First-principles data

At the B3LYP-D4/C-PCM with no outer waters level, [Hf(HO2)2(OH)2(H2O)2](aq) (distorted pentagonal bipyramidal, singlet, ligand bound by 2 O and 1 OH, protonated at O and coordinated O; ligand, in any protonation state: peroxide) shows a longest Hf–OH2 bond length of 2.336 angstrom.